gas-phase ion-pair formation e⁻ + Ru(C4H6)(CO) → Ru(CO)⁻ + 1,3-C4H6⁺ + e⁻, ligand: butadiene by r2SCAN-D4//ωB97X-D3(BJ) (remark: not checked against measurements) -> thermodynamic threshold (T = 0 K) 10.10 eV
I⁻ + Zn channel in DEA to gaseous ZnI by PBE0-D3(BJ)//ωB97X-D3(BJ) (remark: not checked against measurements) -> thermodynamic threshold (T = 0 K) -1.76 eV
gas-phase reaction e + AgCl(CO) → Ag(CO) + Cl⁺ + 2e by r2SCAN-D4//ωB97X-D3(BJ) (remark: not checked against measurements) -> thermodynamic threshold (T = 0 K) 17.42 eV
gas-phase dissociative ionization e⁻ + TaCl4(dmp) → TaCl3(dmp) + Cl⁺ + 2 e⁻, dmp: 3-dimethylaminopropyl by r2SCAN-D4//ωB97X-D3(BJ) (remark: not checked against measurements) -> thermodynamic threshold (T = 0 K) 17.00 eV